DFT (r2SCAN) gives the Pd vacancy on Pd-terminated Fe2P-type Pd2Si(10-11) (ideal cut, lowest-energy termination) (remark: this method missed its lab check on pure metals' adatoms; a lower path may exist; the crystal distorts easily, so it may depend on the cell; the path runs obliquely to this direction) a migration energy along [010] of 1.75 eV, a sum of formation and migration energies for diffusion along [010], stoichiometric composition at 300 °C of 2.04 eV, an energy barrier to migration at right angles to [010] of 1.75 eV and a ΔE_f + ΔE_m for diffusive transport perpendicular to [010], stoichiometric crystal at 300 °C of 2.04 eV.
PBEsol on r²SCAN geometries gives Co vacancy (V(Co)) diffusion in cubic cobalt silicide CoSi2 in Fm-3m (self-diffusion) (remark: not checked against measurements; activation energies built on it missed their lab check) a 3D migration barrier of 2.53 eV.
DFT (r2SCAN) gives B(i) migration in face-centered cubic Ir (path: the lowest for long-range travel) an activation barrier for hopping of 2.35 eV.
DFT-PBEsol gives diffusion of the Si vacancy in bulk Pnma NiSi (remark: the same calculation in r2SCAN missed its lab check) a barrier to migration of 0.95 eV.
HSE06 on r²SCAN geometries gives W migration by the interstitial mechanism in Ta2C in P-3m1 (remark: not checked against measurements; a hybrid on so coarse a k-mesh is unreliable in a metal) a migration energy in the (001) plane of 3.12 eV.
DFT-PBEsol gives vacancy-mediated Sn diffusion on the In sublattice in bixbyite In2O3 (path: the lowest for long-range travel, charge -2) (remark: not checked against measurements) an activation barrier for hopping of 2.61 eV.
hybrid DFT (HSE06) predicts that Cl migration by the vacancy mechanism in rutile SnO2 in P42/mnm (path: the lowest for long-range travel, on O's site, paired with a vacancy of O, charge +3) (remark: not checked against measurements) has an activation barrier for hopping of 1.86 eV.
DFT-PBEsol gives Fe(i) migration in monoclinic indium gallium zinc oxide InGaZnO4 in P2/m (with its cations ordered, path: the lowest for long-range travel along one line, charge +3) (remark: not checked against measurements) an activation barrier for hopping of 0.99 eV and an activation volume for migration (positive when the barrier increases with pressure) of 0.2 Å³.